Calculated properties

Crystal	Symmetry	System	Method	Vacuum work function [eV]
tetragonal AgIn₂TiZr₄	No. 140	(411) slab	r2SCAN	3.89
TiNiSi	P-62m	(20-21) surface	r2SCAN	4.39
cubic BiRu₄Sc₃	No. 229	(211) slab	r2SCAN+rVV10	4.04
orthorhombic tantalum hemicarbide (Ta₂C)	No. 60	(110) slab	r2SCAN	3.40
orthorhombic AlGaOs	No. 43	(010) slab	r2SCAN	4.72
trigonal N₃Ti₄Zn₂	No. 164	(0001) slab	r2SCAN	4.42
tetragonal Ge₂Ir₂OsTi₂	No. 122	(102) slab	r2SCAN	4.37
orthorhombic Cu₄SeTe₅	No. 59	(201) slab	r2SCAN	5.11